{"compound": "C DB backed by three Si atoms near the interface of SiO2 with the polar faces of 4H-SiC, interface model 4", "system": "0.7 Å into the 4H-SiC from interface 2, the C face, (000-1), of 4H-SiC against SiO2, total charge 0, reaction: C• + H2 → C-H + H", "method": "HISS", "remark": "one path at one site in one model; the same calculation in HSE06 missed its lab check", "energy of the initial state with respect to the neutral dangling bond plus free H2 [eV]": 0.05, "energy at the top of the minimum-energy path relative to the unreacted neutral dangling bond and isolated H2 [eV]": 0.54, "E_FS − E(DB⁰) − E(H2, gas) [eV]": 0.10, "energy of the separated products relative to the separated reactants [eV]": 0.05}